DFT results

## amorphous InGaZnO4 of low density (4.75 g/cm³), Ga atom (bonded to 5 O at 1.83 to 2.21 Å), defect-free, quenched sample 7
r2SCAN with semicore states results
remark: such values missed their lab check; a learned potential made the glass
⁷¹Ga quadrupole coupling constant (C_Q): -29.2 MHz